DFT results

monoclinic Mn(IO3)2 (P2_1) / DFT-HSE06 / calculated band gap 3.80 eV